compound  symmetry  system  theory  remark  result  experimental value
AlAgZr(112̄0) surface  P6₃/mmc, #194  4.5 Å slab  HSE06  -  E_vac − EF 4.28 eV  -
IrRuZrSc(110) surface  F4̄3m, #216  11.4 Å slab  HSE06  -  E_vac − EF 4.14 eV  -
SrHOBr  C2/m, #12  fluorine atom occupying an oxygen lattice site (FO), 1 out of 8  HSE06  -  calculated widest gap in the density of states around EF 5.248 eV; calculated E_LUMO − E_HOMO 0.000 eV  -
NbGa₂PO₈  P4̄, #81  -  HSE06+BSE  -  lowest direct exciton binding energy 2.388 eV; spectral position of the lowest-energy bright exciton 4.617 eV; refractive index at λ = 589 nm from the Bethe–Salpeter equation 1.637  -
Al₄RuMo(010) surface  Cmmm, #65  8.5 Å slab  vdW-DF-cx  -  D(E) averaged from about 0.2 eV below to about 0.2 eV above EF 0.275 states/eV per atom  -
Ta₂Zn₃O₈  C2/c, #15  bromine atom occupying an oxygen lattice site (BrO) (site 3 of 4), 1 out of 16  MACE-MPA-0+D3(BJ) (machine-learned potential)  -  substitution energy 3.49 eV  -
A-lanthanum oxide(101̄1) surface  -  11.8 Å slab  r²SCAN  -  calculated energy gap 1.37 eV  bulk La2O3 (P-3m1): band gap = 5.7 eV
SrPtCuAl5  Imm2  -  PBEsol  -  formation energy -0.55 eV/atom  -
LaMn2GeSi  I4mm  Mo substituting for Mn, 1 in 10  r2SCAN+rVV10  -  D(E) averaged from about 0.4 eV below to about 0.4 eV above EF 0.565 states/eV per atom; spin polarization near EF -27.09 %; net spin magnetic moment per cell 33.27 μB; largest local spin magnetic moment μ_spin 3.874 μB  -
Mn3Ga4  R-3m  (0001) surface, 13.0 Å film  HISS  doubtful: it includes the strain energy of another functional's geometry  γ_surf 1.11 J/m²  -
Sn₂IrEu(001) surface  Cmcm, #63  7.5 Å slab  HSE06  doubtful: it includes the strain energy of another functional's geometry  γ_surf 1.00 J/m²  -
AlNb₇B₆  P1̄, #2  two solute atoms near each other  HSE12  doubtful: it includes the strain energy of another functional's geometry  pair association energy (negative favors association) -0.131 eV  -